{"formula": "bare monoclinic-phase HfO2 (-111) substrate", "case": "Cl atom (bonded to Mo, and to Hf of the surface; Cl-Mo 2.69 Å, Cl-surface Hf 2.54 Å) of intact adsorbed MoOCl4, adsorbate coverage of 0.76 per nm²", "xc": "r2SCAN ΔSCF on r2SCAN+rVV10 geometries", "remark": "not checked against measurements", "Cl 2p3/2 XPS chemical shift referenced to the Cl atom bonded to Mo in the free MoOCl4 molecule [eV]": -2.31, "Cl 2p3/2 CLS in the initial-state approximation, relative to Cl bonded to Mo in isolated MoOCl4 molecules [eV]": -1.53, "final-state component ΔE_final of the Cl 2p3/2 shift from Cl bonded to Mo in MoOCl4 gas [eV]": -0.78}